PBEsol on r2SCAN+rVV10 geometries gives a free-standing (110) slab of monoclinic (P21/c) Hf<sub>0.5</sub>Zr<sub>0.5</sub>O<sub>2</sub> with 8 cation layers (layered Hf/Zr ordering, 3 adsorbed HCl per face, 38 Å² surface cell) (remark: not checked against measurements; sensitive to the arrangement of H) an abs(E<sub>vac</sub>(top face) − E<sub>vac</sub>(bottom face)) of 0.13 eV.
r2SCAN on r2SCAN+rVV10 geometries gives a freestanding HfO<sub>2</sub> membrane with (100) faces and 6 cation layers, derived from the antipolar orthorhombic Pbca polymorph (planes indexed in a 10.0 × 5.2 × 5.0 Å lattice, strained by -3% along both in-plane axes, bare surfaces) (remark: not checked against measurements; it may have no barrier to the lower form; only metastable) an abs(E<sub>vac</sub>(top face) − E<sub>vac</sub>(bottom face)) of 0.05 eV.
PBEsol on r2SCAN+rVV10 geometries predicts that a c-ZrO<sub>2</sub> (100) slab in vacuum (Fm-3m, 6 cation layers) (with 1 adsorbed H<sub>2</sub>O per face in a 26 Å² surface unit cell) (remark: not checked against measurements; the film left that phase as it relaxed, and what it became depends on the search; sensitive to the arrangement of H) has an abs(E<sub>vac</sub>(top face) − E<sub>vac</sub>(bottom face)) of 0.00 eV.
r2SCAN on r2SCAN+rVV10 geometries gives a free-standing (0001) film of 4 cation layers cut from hexagonal (P-3m1) La<sub>2</sub>O<sub>3</sub> (indices based on a 3.9 × 3.9 × 6.1 Å unit cell, 2×2 supercell, coverage of 1 H<sub>2</sub>O per 53 Å² on each side) (remark: not checked against measurements; it may have no barrier to the lower form; sensitive to the arrangement of H; only metastable) an abs(E<sub>vac</sub>(top face) − E<sub>vac</sub>(bottom face)) of 0.00 eV.